{"formula": "rutile tin dioxide", "case": "point defect Mo_Sn, charge 0, spin 1, about C2h symmetry, nucleus: Mo with 6 O at 2.01 to 2.06 Å, part of the defect and with the most spin", "xc": "DD-PBE0 on HSE06 geometries", "remark": "transition-metal guests' couplings missed their lab check; the orbital term is left out, and may be large", "⁹⁵Mo Fermi-contact hyperfine constant [MHz]": 81.0, "anisotropic ⁹⁵Mo hyperfine constant b (A∥ = a + 2b) [MHz]": -14.4}